Task: estimate the a tunnelling model on HSE06+SOC result for sample 2 of the contact of amorphous Pt₀.₅₀Si₀.₅₀ on silicon with Si replaced by P at plane 2, site 4 (4 Si neighbours).
Answer: log10 of the specific contact resistivity in Ω·cm² -8.95

Q: What does a tunnelling model on r²SCAN (VASP, unrelaxed) give for sample 14 of the contact of amorphous Ti₀.₅₀Si₀.₅₀ on silicon with Si replaced by S at plane 2, site 1 (4 Si neighbours)?
A: The log10 of the specific contact resistivity in Ω·cm² is -9.44.

Q: What does a tunnelling model on HSE06+SOC give for substitutional P on Si site 3 (4 Ti and 2 Si neighbors) in layer 1 of the a-Ti₀.₅₀(Si,Ge)0.50/Si₀.₅Ge₀.₅ interface (sample 6)?
A: The log10 of the specific contact resistivity in Ω·cm² is -8.69.

Q: What does a tunnelling model on HSE06+SOC give for the As impurity occupying Si site 13 in the amorphous Ti₀.₅₀Si₀.₅₀ contact film on Si (sample 6, neighbouring atoms: 6 Ti and 2 Si)?
A: The log10 of the specific contact resistivity in Ω·cm² is -9.19.

Q: What does a tunnelling model on HSE06+SOC give for the selenium dopant replacing germanium at site 7 of plane 1, next to 3 Ti, 2 Ge and 1 Si atoms, in an amorphous Ti₀.₅₀(Si,Ge)0.50 contact to Si₀.₅Ge₀.₅ (wide sample 3)?
A: The log10 of the specific contact resistivity in Ω·cm² is -8.90.

Task: estimate the a tunnelling model on HSE06+SOC result for phosphorus replacing silicon at site 1 (surrounded by 1 Ti and 4 Si) in atomic plane 2 of sample 7 of an amorphous Ti₀.₅₀Si₀.₅₀ contact on silicon.
Answer: log10 of the specific contact resistivity in Ω·cm² -9.23

Q: What does a tunnelling model on HSE06+SOC give for Se substituting for Si in plane 5 (site 8, 4 Si neighbors) at the a-Ti₀.₅₀Si₀.₅₀/Si interface, wide sample 1?
A: The log10 of the specific contact resistivity in Ω·cm² is -9.45.

Q: What does a tunnelling model on HSE06+SOC give for B in a void of the film (site 2, with 3 Ti, 2 Ge and 4 Si as neighbours) at a contact of amorphous Ti0.50(Si,Ge)0.50 on Si0.5Ge0.5, sample 16?
A: The log10 of the specific contact resistivity in Ω·cm² is -9.00.